Computed values

We ran revPBE+D3(BJ) on a 2D sheet of Al2BN3 (remark: doubtful: the cell and its end members may not have kept one structure) and found that its ΔE_mix vs. isostructural 2D BN and 2D AlN is 102.9 meV atom⁻¹. When a 2D sheet of AlBN2 is calculated with r2SCAN meta-GGA (remark: doubtful: the cell and its end members may not have kept one structure), the ΔE_mix vs. isostructural 2D BN and 2D AlN is 299.0 meV atom⁻¹.